DFT results

| Crystal | Space group | Case | Theory | Remark | top zone-centre optical mode [1/cm] |
|---|---|---|---|---|---|
| V2AlC MAX phase | P6_3/mmc, hexagonal | -0.5% biaxial strain in the (11-20) plane | DFT (PBEsol) | without LO-TO splitting | 732 |
| tetragonal ordered Ba0.5Sr1.5Zn | P4mm, tetragonal | - | DFT (r2SCAN) | without LO-TO splitting | 113 |
| RuB | P-6m2 | - | DFT (PBEsol) | without LO-TO splitting | 558 |
| Sn5Si2C | P3m1 | - | PET-OMAD-S (machine-learned potential) | without LO-TO splitting | 680 |